DFT results

DFT-PBEsol run on VCrIr6 (P-6m2), neutral missing Ir atom (site 1 of 2), 24-atom cell finished: density of states within about 0.4 eV of the Fermi level = 0.698 states/eV per atom
vdW-DF-cx run on Zr2PtGe2 (P4/mbm), neutral missing Pt atom, 30-atom cell (remark: doubtful: the average over energy may be far from the value at the Fermi level itself, and can even change the other way) finished: density of states within about 0.4 eV of the Fermi level = 0.539 states/eV per atom
r2SCAN+SOC run on AuCuInSn3 (P3m1), Bi dopant on a Sn site (site 4 of 6), 1 in 18 finished: density of states within about 0.4 eV of the Fermi level = 0.369 states/eV per atom
DFT-HSE06 run on Pd2AuAl (P4/mmm), Cu dopant on a Pd site, 1 in 16 finished: density of states within about 0.4 eV of the Fermi level = 0.259 states/eV per atom
vdW-DF3-opt2 run on MgLa2InN (P4/mmm), neutral In interstitial, 30-atom cell finished: density of states within about 0.4 eV of the Fermi level = 0.477 states/eV per atom
DFT-r2SCAN run on CaCoMnGe2 (I-4m2) (remark: doubtful) finished: density of states within about 0.4 eV of the Fermi level = 0.410 states/eV per atom, spin polarisation near the Fermi level = 12.79 %, largest spin moment on one atom = 3.488 μB
DFT-PBEsol run on Sc5RhAu4 (P4/mmm), neutral missing Au atom (14-fold site), 40-atom cell finished: density of states within about 0.4 eV of the Fermi level = 0.797 states/eV per atom
DFT-HSE06 run on Nb6GaGe (Pm-3) finished: density of states within about 0.4 eV of the Fermi level = 0.850 states/eV per atom
DFT-HSE06 run on CaY3Ag4 (P4/mmm), neutral interstitial Y, 32-atom cell finished: density of states within about 0.4 eV of the Fermi level = 0.568 states/eV per atom
DFT-HSE06 run on Sc6Ru5Sn (Immm) finished: density of states within about 0.4 eV of the Fermi level = 0.301 states/eV per atom
optB88-vdW run on NbW3Se7Te (P3m1), neutral missing W atom (site 2 of 3), 48-atom cell finished: density of states within about 0.4 eV of the Fermi level = 0.326 states/eV per atom
N12 run on ZrTiNbSb (I4/mmm) finished: density of states within about 0.4 eV of the Fermi level = 0.755 states/eV per atom, energy of mixing from Ti2NbSb and Zr2NbSb in the P4/mmm structure = 35.83 meV/atom